Simulation summary

Formula; Case; Functional; Remark; Calculated bandgap energy (counting any defect levels) [eV]
polar o-HfO₂ with 6.25% of the cations replaced by In and 1.56% of the O sites left vacant as compensation; clamped to the polar phase's (001) plane at -2% biaxial strain, in its own lowest orientation, one quasi-random Hf30In2O63 cell; r2SCAN; not checked against measurements; 4.01